According to rev-vdW-DF2, an isolated Rh atom on F–Si(111) with one F bonded to every outermost Si atom (remark: the same calculation in r2SCAN+rVV10 missed its lab check on barriers; it lies within the top layers, so is no ordinary adatom; an idealized termination) has a lowest hopping diffusion barrier of 1.602 eV.

At the r²SCAN level, a stack of amorphous HfO2 on amorphous SiO2 (interface 1) (remark: one small model of the interface; the same calculation in HSE06 missed its lab check) shows a height of the valence band edge of amorphous HfO2 above that of amorphous SiO2 of 0.75 eV and a conduction band minimum of amorphous SiO2 relative to the conduction band minimum of amorphous HfO2 of 1.17 eV.